DFT results

[r2SCAN+rVV10] Cl-adsorbed Co(0001) (θ = 6.3 Cl/nm², initially adsorbate-free surface), 0.63 nm² slab cell (remark: from a provisional projection): mean Cl-Co ICOHP (added Cl bonded to 3 Co, in an hcp hollow) = -1.52 eV, mean Cl-Co bond order ICOBI (added Cl bonded to 3 Co, in an hcp hollow) = 0.22